Relaxed structures from a DFT study of Sc(Me-amd)Cp2 adsorbed on Al/Sc-terminated Al3Sc(111) precovered with 6.9 H per nm²

They can include metastable forms and reference structures, such as a clean host or a free molecule. Learned potentials proposed many of the starting structures, and made any amorphous part.

A slab (Al84C14H33N2Sc29), relaxed in rev-vdW-DF2 with the first 56 atoms held:
162
Lattice="15.3199 0 0 -7.66 13.2674 0 0 0 27.5" pbc="T T F"
Sc 0 0 6
Al 7.66 0 6
Al 2.736 0.948 6
Al 10.396 0.948 6
Sc 5.471 1.895 6
Al 13.131 1.895 6
Al 0.547 2.843 6
Al 8.207 2.843 6
Al 3.283 3.791 6
Sc 10.943 3.791 6
Al -1.641 4.738 6
Al 6.019 4.738 6
Sc 1.094 5.686 6
Al 8.754 5.686 6
Al -3.83 6.634 6
Al 3.83 6.634 6
Al -1.094 7.581 6
Sc 6.566 7.581 6
Al 1.641 8.529 6
Al 9.301 8.529 6
Sc -3.283 9.477 6
Al 4.377 9.477 6
Al -0.547 10.424 6
Al 7.113 10.424 6
Al -5.471 11.372 6
Sc 2.189 11.372 6
Al -2.736 12.32 6
Al 4.924 12.32 6
Al 6.019 0.316 8.364
Al 13.678 0.316 8.364
Al 1.094 1.264 8.364
Sc 8.754 1.264 8.364
Al 3.83 2.211 8.364
Al 11.49 2.211 8.364
Sc -1.094 3.159 8.364
Al 6.566 3.159 8.364
Al 1.641 4.107 8.364
Al 9.301 4.107 8.364
Sc 4.377 5.054 8.364
Al 12.037 5.054 8.364
Al -0.547 6.002 8.364
Al 7.113 6.002 8.364
Al 2.189 6.95 8.364
Sc 9.848 6.95 8.364
Al -2.736 7.897 8.364
Al 4.924 7.897 8.364
Sc 0 8.845 8.364
Al 7.66 8.845 8.364
Al -4.924 9.793 8.364
Al 2.736 9.793 8.364
Al -2.189 10.74 8.364
Sc 5.471 10.74 8.364
Al 0.547 11.688 8.364
Al 8.207 11.688 8.364
Sc -4.377 12.636 8.364
Al 3.283 12.636 8.364
Sc 12.038 0.643 10.731
Al 7.092 1.588 10.74
Sc 2.201 2.518 10.704
Sc 7.655 4.433 10.721
Sc -2.196 6.319 10.704
Al 8.181 7.274 10.736
Al -4.365 8.231 10.736
Sc 3.295 8.227 10.702
Sc 8.76 10.113 10.728
Al -3.82 11.049 10.733
Al 3.814 11.069 10.734
Sc -1.088 11.994 10.73
Al 6.568 12.015 10.736
Al -6.035 12.951 10.731
Al 1.638 12.953 10.744
Al 4.361 0.622 10.763
Al -0.534 1.592 10.761
Al 9.84 2.55 10.779
Al 4.913 3.478 10.763
Al 12.593 3.494 10.771
Al 0.03 4.436 10.816
Al 2.695 5.388 10.762
Al 10.403 5.387 10.773
Al 5.459 6.308 10.792
Al -1.626 9.141 10.772
Al 6.012 9.161 10.768
Al 1.102 10.092 10.773
Al 0.552 7.252 10.873
Al 7.675 0.065 13.127
Al 10.349 0.995 13.114
Sc 5.441 1.865 13.119
Al 13.189 1.95 13.131
Al 3.317 3.823 13.1
Sc 10.95 3.816 13.148
Al -1.588 4.742 13.132
Al 8.792 5.737 13.118
Al 3.839 6.616 13.09
Sc 6.583 7.592 13.14
Al 9.34 8.495 13.122
Sc -3.29 9.525 13.13
Al 7.064 10.422 13.102
Al -5.452 11.429 13.132
Sc 2.167 11.429 13.133
Al -2.783 12.333 13.1
Al 4.915 12.271 13.132
Sc 7.621 13.23 13.125
Al 2.685 0.919 13.207
Al 0.557 2.807 13.152
Al 8.16 2.848 13.184
Al 6.006 4.707 13.186
Al -3.818 6.689 13.201
Al -1.104 7.565 13.2
Al 1.669 8.545 13.179
Al 4.353 9.514 13.215
Al -0.51 10.329 13.161
Sc 1.137 5.668 13.785
H 6.009 0.159 14.142
H 13.507 0.299 14.149
H 11.552 2.089 14.145
H 7.765 8.969 14.145
H -5.066 9.878 14.149
H -2.091 10.883 14.131
H 8.22 11.527 14.14
H 0.385 11.773 14.139
H 3.35 12.799 14.141
H 3.699 2.19 14.156
H 9.199 4.238 14.163
H 12.079 5.19 14.174
H 7.222 5.916 14.164
H 4.827 7.935 14.163
H 2.591 3.69 15.88
C 1.97 4.58 15.914
H -0.109 3.721 16.036
C 0.539 4.595 16.02
C 2.431 5.931 15.972
H 3.468 6.254 15.955
C 0.121 5.958 16.116
C 1.287 6.784 16.097
H -0.903 6.306 16.216
H 1.304 7.869 16.164
H 2.501 1.756 17.389
H 5.165 3.292 17.417
H 5.334 5.984 17.684
Sc 1.447 5.419 18.243
H 1.066 1.869 18.431
C 2.143 2.085 18.385
C 4.841 3.259 18.473
H -0.538 7.871 18.528
N 2.351 3.496 18.628
C 3.571 4.047 18.635
C 4.771 6.163 18.622
H 4.708 2.207 18.749
H -1.671 5.43 18.749
N 3.556 5.384 18.71
H 4.517 7.231 18.654
H 2.634 1.45 19.143
H 5.654 3.687 19.074
C -0.184 7.057 19.157
C -0.779 5.771 19.272
H 5.458 5.965 19.464
C 0.948 7.093 20.008
H 1.627 7.933 20.134
C -0.016 5.02 20.202
H -0.201 3.99 20.498
C 1.053 5.833 20.652
H 1.839 5.532 21.339

A slab (Al84H14Sc28), relaxed in rev-vdW-DF2 with the first 56 atoms held:
126
Lattice="15.3199 0 0 -7.66 13.2674 0 0 0 27.5" pbc="T T F"
Sc 0 0 6
Al 7.66 0 6
Al 2.736 0.948 6
Al 10.396 0.948 6
Sc 5.471 1.895 6
Al 13.131 1.895 6
Al 0.547 2.843 6
Al 8.207 2.843 6
Al 3.283 3.791 6
Sc 10.943 3.791 6
Al -1.641 4.738 6
Al 6.019 4.738 6
Sc 1.094 5.686 6
Al 8.754 5.686 6
Al -3.83 6.634 6
Al 3.83 6.634 6
Al -1.094 7.581 6
Sc 6.566 7.581 6
Al 1.641 8.529 6
Al 9.301 8.529 6
Sc -3.283 9.477 6
Al 4.377 9.477 6
Al -0.547 10.424 6
Al 7.113 10.424 6
Al -5.471 11.372 6
Sc 2.189 11.372 6
Al -2.736 12.32 6
Al 4.924 12.32 6
Al 6.019 0.316 8.364
Al 13.678 0.316 8.364
Al 1.094 1.264 8.364
Sc 8.754 1.264 8.364
Al 3.83 2.211 8.364
Al 11.49 2.211 8.364
Sc -1.094 3.159 8.364
Al 6.566 3.159 8.364
Al 1.641 4.107 8.364
Al 9.301 4.107 8.364
Sc 4.377 5.054 8.364
Al 12.037 5.054 8.364
Al -0.547 6.002 8.364
Al 7.113 6.002 8.364
Al 2.189 6.95 8.364
Sc 9.848 6.95 8.364
Al -2.736 7.897 8.364
Al 4.924 7.897 8.364
Sc 0 8.845 8.364
Al 7.66 8.845 8.364
Al -4.924 9.793 8.364
Al 2.736 9.793 8.364
Al -2.189 10.74 8.364
Sc 5.471 10.74 8.364
Al 0.547 11.688 8.364
Al 8.207 11.688 8.364
Sc -4.377 12.636 8.364
Al 3.283 12.636 8.364
Al 4.401 0.648 10.73
Sc 12.033 0.625 10.72
Sc 2.187 2.517 10.724
Al 9.861 2.548 10.739
Al 0.01 4.427 10.734
Sc 7.654 4.429 10.727
Al 2.703 5.372 10.728
Sc -2.19 6.304 10.72
Al 5.466 6.321 10.736
Sc 3.283 8.213 10.724
Al -1.662 9.159 10.733
Al 1.112 10.127 10.741
Sc 8.76 10.105 10.722
Sc -1.084 11.998 10.723
Al -6.011 12.945 10.733
Al -0.53 1.569 10.768
Al 7.115 1.6 10.766
Al 12.608 3.449 10.771
Al 4.899 3.491 10.762
Al 10.406 5.381 10.778
Al 0.53 7.305 10.805
Al 8.206 7.255 10.775
Al -4.392 8.212 10.777
Al 6.006 9.162 10.778
Al -3.811 11.069 10.762
Al 3.841 11.069 10.779
Al 6.577 11.985 10.772
Al 1.623 12.976 10.774
Al 2.803 0.88 13.13
Al 10.315 0.987 13.147
Sc 5.451 1.94 13.118
Sc 10.989 3.777 13.131
Al -1.595 4.651 13.135
Al 5.941 4.743 13.12
Sc 1.071 5.699 13.119
Al 3.81 6.562 13.136
Sc 6.52 7.539 13.135
Sc -3.275 9.505 13.128
Al -5.407 11.39 13.112
Sc 2.168 11.423 13.135
Sc -7.586 13.235 13.13
Al 7.61 0.059 13.179
Al 13.193 1.827 13.172
Al 0.538 2.852 13.206
Al 8.23 2.851 13.199
Al 3.224 3.815 13.175
Al 8.798 5.68 13.209
Al -3.845 6.671 13.198
Al -1.137 7.59 13.167
Al 9.274 8.491 13.201
Al 1.658 8.573 13.17
Al 4.357 9.521 13.209
Al -0.507 10.324 13.176
Al 7.093 10.379 13.203
Al 4.981 12.297 13.204
Al -2.705 12.366 13.173
H 1.305 1.269 14.146
H 11.543 2.07 14.131
H 3.694 2.232 14.137
H 6.561 3.329 14.143
H 12.242 5.056 14.142
H 7.051 5.832 14.143
H -0.684 6.026 14.131
H 2.246 7.054 14.137
H -5.021 9.889 14.139
H -2.072 10.837 14.143
H 8.374 11.571 14.144
H 0.389 11.71 14.134
H 3.286 12.83 14.139
H 4.747 7.805 14.152
